DFT results

Compound & Space group & Theory & Result \\
\hline
HfFe4B & P6/mmm & r²SCAN & distance between the nearest iron and boron atoms 2.07 angstrom; Fe–Fe nearest-neighbor distance 2.44 angstrom; distance between the nearest hafnium and boron atoms 2.82 angstrom; distance between the nearest hafnium and iron atoms 2.82 angstrom \\
K₂Ni(NO₃)₄ & Cc & r2SCAN+U & dE_g/dP -34.0 meV/GPa; calculated slope of Eg versus the natural logarithm of volume 0.70 eV; calculated change in the smallest direct energy gap per unit volumetric strain 0.58 eV; volume dependence of the magnetic moment, ∂ln m/∂ln V -0.02; bulk modulus −V(∂P/∂V) 20.6 GPa \\
Mg₂Ir₅ZnB₂ & P4/mbm & r²SCAN & E_form -0.51 eV/atom \\
CdBe₂Se₃ & Fdd2 & r²SCAN & shear modulus μ 35.1 GPa; E-modulus 89.7 GPa; Poisson's ratio 0.28; density 4.96 g/cm3; bulk modulus −V(∂P/∂V) 67.3 GPa; universal elastic anisotropy index 0.51 \\
KTi5S8 & C2/m & r²SCAN & Vzz(K) 2.14 ×10²¹ V/m²; K quadrupolar asymmetry parameter ηQ 0.49; absolute value of eQV_zz/h at the potassium nucleus 3.13 MHz; highest nuclear quadrupole resonance frequency of potassium 1.62 MHz \\
CsTlAgBr6 & C2 & r2SCAN+rVV10 & hole effective mass along the b axis 15 mₑ; mh* (12° from a*) 29 mₑ; hole effective mass at 12° from the c axis 32 mₑ \\
La₃Co₂In₄ & P-6 & r²SCAN & La 5d orbital occupancy per atom 2.3; barycentre of the filled part of the La 5d band referenced to the Fermi energy -1.97 eV; La 4f orbital occupancy per atom 0.2; barycentre of the filled part of the La 4f band referenced to the Fermi energy -1.24 eV; Co 3d orbital occupancy per atom 7.8; barycentre of the filled part of the Co 3d band referenced to the Fermi energy -1.99 eV \\
La₂Ag₃Au₂ & C2/m & r²SCAN & reflectance at 450 nm 48 %; reflectance at 550 nm 50 %; reflectance at 633 nm 55 %; reflectance at 650 nm 56 % \\
Mn4Pd5In & Pmmm & r²SCAN & ρλ along the worst axis 62.8 ×10⁻¹⁶ Ω m² \\
Na2EuInSb2 & Pmc21 & HSE06 & calculated energy gap 0.00 eV \\
LaGeO₃Cl & C2/m & r²SCAN & electron effective mass 0.79 mₑ \\
Ga₂TeSeS & Cc & r2SCAN+rVV10 & bulk modulus −V(∂P/∂V) 32.3 GPa \\